First-principles data

| Formula | Symmetry | Method | Electronic part of the relative permittivity (εel) | Lowest zone-centre optical mode frequency [cm^-1] | top of the phonon spectrum at Γ with the LO–TO correction applied [cm^-1] |
|---|---|---|---|---|---|
| Gd2TiO5 | Pnma | hybrid DFT (HSE06) | 3.97 | 73 | 896 |
| pyrochlore lanthanum hafnate | - | DFT (r2SCAN) | 4.30 | 52 | 758 |
| Pb2ZnSi2O7 | Fddd | DFT (r2SCAN) | 3.76 | 21 | 1060 |